## In3GaAl8P12 (P1)
DFT-r2SCAN results
net magnetization: 0.00 μ_B/atom

## Ca1 Hg3 (P6₃/mmc)
DFT-r2SCAN results
net magnetization: 0.00 μ_B/atom

## Hg4 Mg7 S16 Sn1 Zn4 (I4̄)
r2SCANh results
net magnetization: 0.00 μ_B/atom

## Nb1 Ta4 W4 (I4/mmm)
DFT-r2SCAN results
net magnetization: 0.00 μ_B/atom

## Tb3NS3 (Pnma)
r2SCAN+rVV10 results
remark: 4f moments left out
net magnetization: 0.00 μ_B/atom

## BaSn2Cl6 (P21/c)
HSE06+D3 results
net magnetization: 0.00 μ_B/atom

## BaCaAg3 (Cmcm)
r2SCAN+rVV10 results
net magnetization: 0.00 μ_B/atom

## Ba5 Nb2 O11 (C2/c)
DFT-HSE06 results
net magnetization: 0.00 μ_B/atom

## Ba1 Nb4 O11 (P6₃22)
DFT-r2SCAN results
net magnetization: 0.00 μ_B/atom

## O8 Rb1 Tm1 W2 (P3̄m1)
DFT-HSE06 results
remark: 4f moments left out
net magnetization: 0.00 μ_B/atom

## Ga2 Ni6 Y3 (Im3̄m)
DFT-r2SCAN results
net magnetization: 0.00 μ_B/atom

## Al2 Bi1 Nd1 O6 (R3)
DFT-HSE06 results
remark: 4f moments left out
net magnetization: 0.00 μ_B/atom

## Ga1 Ni1 Sm1 (Pnma)
DFT-r2SCAN results
remark: 4f moments left out
net magnetization: 0.00 μ_B/atom

## Be3 Co1 (I4/mmm)
DFT-r2SCAN results
remark: the magnetic order is undecided
net magnetization: 0.12 μ_B/atom

## SrGaAlTe4 (I222)
r2SCAN+rVV10 results
net magnetization: 0.00 μ_B/atom

## Ag5 Na1 (P6/mmm)
DFT-r2SCAN results
net magnetization: 0.00 μ_B/atom

## Al4 O15 Sr6 Y2 (C2)
DFT-r2SCAN results
net magnetization: 0.00 μ_B/atom

## Ba1 Se3 (P4̄2₁m)
r2SCAN+rVV10 results
net magnetization: 0.00 μ_B/atom

## spinel MgGa2O4 (Fd-3m)
r2SCAN+rVV10 results
net magnetization: 0.00 μ_B/atom

## Cu2 Hg1 In2 S5 (Cm)
DFT-HSE06 results
net magnetization: 0.00 μ_B/atom

## Al8 In3 Mo1 Sb12 (P1)
r2SCAN+rVV10 results
remark: the magnetic order is undecided
net magnetization: 0.12 μ_B/atom

## Ba1 Cu2 O2 (I4₁/amd)
DFT-r2SCAN results
net magnetization: 0.00 μ_B/atom

## RbBa2Bi5 (Cmc21)
r2SCAN+rVV10 results
net magnetization: 0.00 μ_B/atom

## Au1 C16 Ta8 Tm7 (P1̄)
DFT-r2SCAN results
remark: 4f moments left out
net magnetization: 0.00 μ_B/atom